Formula & Symmetry & Case & Theory & ⟨δ⟩ relative to CaSnO3 or SnO2 [mm/s] \\
\hline
Pd4 Sn3 Sr4 & C2/c, monoclinic & 119Sn Mössbauer spectrum & DFT-r2SCAN & 1.78 \\
Sc3 Sn4 & Cmcm, orthorhombic & 119Sn Mössbauer spectrum & DFT-r2SCAN & 2.05 \\